In2TiS5 (C2/m), (151) surface; r2SCAN+rVV10; specific surface energy 0.47 J m-2
3R-tungsten diselenide (R3m), carriers: electrons; PBEsol, with HSE06's band energies (remark: not converged); mobility of electrons along the most favourable axis, calculated with full matrix elements 920 cm²/(V s); μn in the basal plane of a hexagonal, trigonal or tetragonal structure 890 cm²/(V s); c-axis electron mobility (tetragonal, trigonal or hexagonal) 920 cm²/(V s); weighted electron mobility μ(m*_DOS/me)^(3/2) 1000 cm²/(V s); momentum relaxation time τm of electrons 250 fs